At the GGA-PBEsol level, Ru substituting for Hf in cotunnite HfO2 (Pnma) (1 in 8) shows a ΔE_sub of 9.31 eV. According to SG4, Ti2Co3Si (P63/mmc) has a N(E) within ~0.4 eV of EF of 1.079 states/eV per atom. According to HSE, the (100) surface of Ca3Mg2In2 (Immm) (9.3 Å film) has a N(E) within ~0.2 eV of EF of 0.482 states/eV per atom. According to GGA-PBEsol, Au substituting for Pt in Pt2B (P63/mmc) (1 in 16) has a ΔE_sub of 0.65 eV.